## Sr₃Zn₈Ga₃ (space group P-1, #2), neutral Zn vacancy (6-fold site), supercell size: 28 atoms, reference: pure elements
PBEsol results
defect formation enthalpy ΔH_f: 0.79 eV

## LaRhPdSbAs (space group P4/nmm), neutral C interstitial, 30-atom cell, from the pure elements
r²SCAN results
defect formation enthalpy ΔH_f: 3.03 eV

## Sr2Pt3AuGe4 (space group P-4m2), neutral Pt vacancy (5-fold site), 30-atom cell, from the pure elements
PET-OMAD-S (machine-learned potential) results
defect formation enthalpy ΔH_f: 2.16 eV

## Ti₂Ni₂Ga (space group P4/mbm, #127), neutral Ni vacancy, supercell size: 30 atoms, reference: pure elements
rMS-RPBEl results
remark: doubtful: it includes the strain energy of another functional's geometry
defect formation enthalpy ΔH_f: 1.00 eV

## Sr₂RuAlO₆ (space group Fm-3m, #225), neutral Sr vacancy, supercell size: 40 atoms, reference: pure elements
LDA results
remark: not the ground state; doubtful: it includes the strain energy of another functional's geometry
defect formation enthalpy ΔH_f: 8.07 eV

## CdZnS2 (space group F-43m), neutral S vacancy (next to 4 Cd), 32-atom cell, from the pure elements
r²SCAN+D3(BJ) results
remark: doubtful: it includes the strain energy of another functional's geometry
defect formation enthalpy ΔH_f: 2.40 eV

## TiPt₆Ga (space group P4/mmm, #123), neutral interstitial He atom, supercell size: 32 atoms, reference: pure elements
r²SCAN results
defect formation enthalpy ΔH_f: 4.00 eV

## ScTiP (space group P4/nmm), neutral N interstitial, 48-atom cell, from the pure elements
r²SCAN+D3(BJ) results
defect formation enthalpy ΔH_f: -1.94 eV

## La₆SnSb (space group P4/mmm, #123), neutral Sn vacancy, supercell size: 32 atoms, reference: pure elements
r²SCAN results
defect formation enthalpy ΔH_f: 3.74 eV

## CdHgSeTe (space group R3m), neutral Hg-on-Cd antisite, 28-atom cell, from the pure elements
r²SCAN results
defect formation enthalpy ΔH_f: 0.81 eV

## Tl₂Cr₂PbO₈ (space group R-3m, #166), neutral Cr-on-Tl antisite defect, supercell size: 26 atoms, reference: pure elements
SCAN+rVV10 results
remark: doubtful: it includes the strain energy of another functional's geometry
defect formation enthalpy ΔH_f: 0.52 eV

## Zr5Ge3O (space group P63/mcm), neutral Zr vacancy (17-fold site), 36-atom cell, from the pure elements
HSE06 results
remark: doubtful: it includes the strain energy of another functional's geometry
defect formation enthalpy ΔH_f: 2.83 eV

## V₂W₂CN₃ (space group Fmm2, #42), neutral N vacancy (next to 4 V and 2 W), supercell size: 24 atoms, reference: pure elements
HSE06 results
remark: doubtful: it includes the strain energy of another functional's geometry
defect formation enthalpy ΔH_f: 2.90 eV

## Hf3Zr2N5 (space group Cm), neutral Zr vacancy (site 2 of 2), 30-atom cell, from the pure elements
PBEsol results
defect formation enthalpy ΔH_f: 3.41 eV

## WCr₄Al (space group F-43m, #216), neutral W vacancy, supercell size: 24 atoms, reference: pure elements
r²SCAN results
defect formation enthalpy ΔH_f: 5.00 eV

## Cd₃SeTe₂ (space group Cm, #8), neutral Se vacancy (site 2 of 2), supercell size: 36 atoms, reference: pure elements
HSE06 results
remark: doubtful: it includes the strain energy of another functional's geometry
defect formation enthalpy ΔH_f: 3.16 eV